Computed values

Compound, Case, Theory, Remark, Result
Rh(211) with adsorbed CCHCHCCHCHCH₂CO, -, rev-vdW-DF2, this method missed its lab check, "formation energy referenced to gas-phase CH₄, H₂O and H₂ 7.07 eV"
gas-phase dissociation Ga(NHMe) → Ga + NHMe, -, B2GP-PLYP-D3(BJ)//ωB97X-D3(BJ), not checked against measurements, 0 K bond dissociation energy 3.39 eV
*MoO₂(NH₂)Br₂ → *MoO₂Br₂ + *NH₂ on β-Mo₂N(001) (Mo/N-terminated), -, rev-vdW-DF2, further bonds break past the saddle, "r(Mo···N) of the scissile bond in the transition structure 2.85 angstrom; transition-state imaginary-mode wavenumber with immobile slab atoms, sign dropped 168 cm⁻¹; net Bader charge of the adsorbate at the transition state -1.68 e; E_ZPE(TS) − E_ZPE(IS) -0.03 eV"
the reaction Al(Me-amd)(C2H5)* → Al(Me-amd)* + C2H5* on Al/Ir-terminated IrAl(110), "Me-amd: N,N'-dimethylacetamidinate", harmonic transition-state theory on r2SCAN+rVV10//rev-vdW-DF2, the same calculation in rev-vdW-DF2 missed its lab check on barriers; an earlier saddle may be higher, "log10(k1/s⁻¹), forward step, T = 200 °C 9.8; log10(k1/s⁻¹), forward step, T = 300 °C 10.7; log10(k1/s⁻¹), forward step, T = 400 °C 11.3; base-10 logarithm of the per-site reverse rate constant in s⁻¹ at 300 °C and unit coverages 5.9"
an isolated pair of neutral Co and Cd atoms, "lowest electronic state found, relative to the separate atoms", scalar-relativistic ωB97M-V, not checked against measurements, V(r = 0.3 Å) 8220.6 eV; V(r = 0.35 Å) 5533.0 eV; V(r = 0.4 Å) 3848.8 eV; V(r = 0.45 Å) 2772.5 eV; V(r = 0.5 Å) 2025.8 eV; V(r = 0.6 Å) 1065.3 eV
α-Al₂O₃, "point defect Ge_Al, charge -2, spin 1/2, about C3 symmetry, nucleus: O with 3 Al at 1.78 to 1.86 Å, 2.73 Å from the atom with the most spin, mean of 3 alike", PBEsol on HSE06 geometries, this charge is never the stable one, isotropic hyperfine interaction with the oxygen-17 nucleus -30.9 MHz; A_dip(¹⁷O) (A∥ = A_iso + 2A_dip) -4.53 MHz; electric quadrupole interaction constant eQV_zz/h of O-17 3.08 MHz; N↑ − N↓ in the atom's Voronoi cell 0.042 electrons
β-ZrF₄ (100) surface, "reaction Zr* + F* + CH3OH(g) → Zr(OCH3)* + HF(g) at a top Zr atom (originally bonded to 6 F), in-plane supercell area: 1.54 nm2", ωB97M-V//r2SCAN+rVV10, not checked against measurements, ΔE_uptake of the ligand -0.06 eV
"bare cubic TaN(100), distorted", "intact adsorbed acetic acid, coverage 0.65 per nm²", r2SCAN on r2SCAN+rVV10 geometries, "the thin slab distorts; the surface is metastable, as it has a lower form; at best metastable, as a reacted form is lower", adsorbate-modified work function 3.11 eV